Calculations on a v_Ca⁰ center in CaMgF4 (C2/c) (24-atom host supercell) with WC yield a net spin moment of the cell of 2 μB and a largest spin moment on one atom of 0.478 μB.
Calculations on 8H-ZnS with HSE yield a calculated widest gap near the Fermi level of 3.417 eV and a calculated gap between filled and empty levels of 3.417 eV. Experiment gives it a band gap of 3.83 eV (8H).
Calculations on Ta8Ni (I4/mmm) with SevenNet-l3i5 (machine-learned potential) yield a bulk modulus of 218 GPa.
Calculations on the (11-20) surface of Rb2LiRhH6 (P-3m1) (11.8 Å film) with DFT-LDA (remark: doubtful: it includes the strain energy of another functional's geometry) yield a surface energy of 0.35 J/m2.
With GGA-PBEsol, we obtain for a (100) slab of SrHF (P4/nmm) (14.3 Å slab) an electron affinity of 0.96 eV.
With PET-OMat-S+D3(BJ) (machine-learned potential), we obtain for a Bi_As center (3-fold site) in As2Te3 (P-1) (1-in-20 replacement) a substitution energy of -0.30 eV.
Calculations on the (001) surface of NbSn (Cmcm) (4.4 Å film) with GGA-PBEsol yield a work function of 4.25 eV.
Calculations on a Ti_Ta⁰ center in Ti5TaIr2 (P-4m2) (32-atom host supercell) with r2SCAN+rVV10 yield a density of states within about 0.4 eV of the Fermi level of 1.122 states/eV per atom.
Calculations on Ge substituting for N in Na5MoNO4 (Cmcm) (1 in 4) with DFT-LDA (remark: doubtful: it includes the strain energy of another functional's geometry) yield a substitution energy of 3.51 eV.
With r²SCAN, we obtain for a Li_Pd center (next to 2 Mn, 2 Ni and 8 Pd) in MnPd6Ni (P4/mmm) (1-in-24 replacement) a density of states within about 0.4 eV of the Fermi level of 0.805 states/eV per atom, a spin polarisation near the Fermi level of -35.19 %, a net spin moment of the cell of 27.3 μB and a largest spin moment on one atom of 4.261 μB.
Calculations on a sheet of Sr2FeO3Br (P4/nmm) (2 layers) with rev-vdW-DF2 yield a net moment of 0.60 μB/atom.
Calculations on VNi5In (P4/mmm) with HISS yield a density of states within about 0.4 eV of the Fermi level of 0.402 states/eV per atom.
Calculations on the (11-20) surface of CsScCdBr6 (P312) (7.0 Å film) with HISS yield an electron affinity of 3.13 eV.
With GGA-PBEsol, we obtain for La6PAs5 (C2/m) an energy of formation of -1.54 eV/atom.
Calculations on V substituting for Ta in TaCoSi (F-43m) (1 in 8) with r2SCAN+rVV10 yield a substitution energy of 0.40 eV.
With r²SCAN, we obtain for a Zn_Ge center (4-fold site) in Ti2IrGe2 (C2/m) (1-in-12 replacement) a density of states within about 0.4 eV of the Fermi level of 0.586 states/eV per atom.
With WC, we obtain for a Cu_i⁰ center in Na3HgF6 (R3) (30-atom host supercell) a density of states within about 0.4 eV of the Fermi level of 0.121 states/eV per atom, a spin polarisation near the Fermi level of -13.91 %, a net spin moment of the cell of 1.999 μB and a largest spin moment on one atom of 1.076 μB.
Calculations on a Ga_In center (site 2 of 2) in In3AlSb4 (I-42m) (1-in-12 replacement) with r2SCAN+D3(BJ)-ATM yield a calculated widest gap near the Fermi level of 0.595 eV and a calculated gap between filled and empty levels of 0.595 eV.
Calculations on a v_Hf⁰ center (site 2 of 2) in HfSnO4 (Pmmm) (24-atom host supercell) with HSE yield a calculated gap between filled and empty levels of 0.744 eV, a net spin moment of the cell of 4 μB and a largest spin moment on one atom of 0.709 μB.
Calculations on Hf3ZrTi2Ni2 (I4mm) with PET-OMat-S (machine-learned potential) yield a volume of 17.9 Å³/atom.
With r²SCAN, we obtain for a Pt_Si⁰ center in Pt5PbSi (P4/mmm) (28-atom host supercell) a density of states within about 0.4 eV of the Fermi level of 0.497 states/eV per atom.
With GGA-PBEsol, we obtain for a (100) slab of Sr2ZnPAs (Cmc2_1) (4.2 Å slab) an ionization energy of 2.87 eV.
With DFT-LDA, we obtain for a sheet of Ga2TeS (remark: doubtful) a hole mass (harmonic mean over directions) of 0.208 m_e.
With HSE12s, we obtain for a (11-20)-cut slab of Pd2AsTe (thickness ≈ 8 Å) a work function of 4.99 eV.
With HSE, we obtain for ThCd2 (P6/mmm) a density of states within about 0.4 eV of the Fermi level of 0.640 states/eV per atom.
Calculations on Y5Sc4Rh4 (I4/m) with GGA-PBEsol (remark: without LO-TO splitting) yield a top optical phonon of 250 cm-1.
Calculations on HfPd2In (P4/mmm) (with +1.6% equibiaxial strain parallel to (001) in the ordered crystal's frame) with GGA-PBEsol yield a density of states within about 0.4 eV of the Fermi level of 0.535 states/eV per atom.
Calculations on a (100) slab of ZrTiSi2 (Pmn2_1) (7.4 Å slab) with r²SCAN yield a work function of 3.71 eV.
With PBEsol+DMFT, we obtain for CoOs3Ga (Cm) a calculated band gap of 0.00 eV.
With r²SCAN, we obtain for a neutral O vacancy (next to 2 Ge and 1 Ti) in TiGeO4 (Pmc21) (24-atom cell, from the pure elements) a defect formation energy of 3.64 eV.
Calculations on a (100) slab of Sr2HgAsSb (Cmc2_1) (6.9 Å slab) with r²SCAN yield a calculated smallest direct gap of 1.234 eV.
With r2SCAN+D3(BJ), we obtain for In2Bi2Se5 (P-3m1) a lattice constant a of 4.151 Å and a lattice constant c of 16.34 Å.